First-principles data

formula	space group	theory	remark	E_f [eV atom⁻¹]
Co4S3OCl4	P3m1	r2SCAN+rVV10	-	-0.77
ScNiAs	F-43m	LDA	-	-1.10
Zr4BN3	Pm-3m	LAK	-	-1.58
Ti6Sc2O	P-3m1	r2SCAN+D3(BJ)	-	-0.64
Ba3MoO6	R-3	LDA	doubtful: it includes the strain energy of another functional's geometry	-2.93
ordered Ga2Si0.5Ge0.5S	I-4	GGA-PBEsol	-	-0.29
Ta2NbV3AsP5	Cm	r²SCAN	-	-0.89
Hg3S2Te	I-4m2	PET-OMat-S (machine-learned potential)	-	-0.12
La3LuS4	Cmmm	LDA	-	-2.27
Gd3RbK2S6	C2/m	SevenNet-l3i5 (machine-learned potential)	-	-1.89
SrCu3Ga	I4mm	MACE-MPA-0 (machine-learned potential)	-	-0.15
TaTiMo2	Cmmm	optB88-vdW	doubtful: it includes the strain energy of another functional's geometry	-0.09
CdPSeS2	C2/m	r2SCAN+D3(BJ)	-	-0.54
Ta2NbTi3C3	P3m1	mBEEF	doubtful: it includes the strain energy of another functional's geometry	-0.61
ordered Mg0.25Hg0.75Se0.5Te0.5	Cmm2	HSE	-	-0.51
ZrPdSi	P-62m	GGA-PBEsol	-	-1.04